Computed values

Li$_4$Mn$_3$VP$_4$O$_{16}$ (Pm, no. 6) by r2SCAN+U shifted to the HSE06 gap -> long-wavelength limit of the optical refractive index n$_∞$ 1.68, high-frequency dielectric constant ε$_∞$ 2.84, refractive index n (λ = 589 nm) 1.70, double refraction at long wavelengths 0.013, birefringence at a wavelength of 589 nm 0.012, Abbe value 61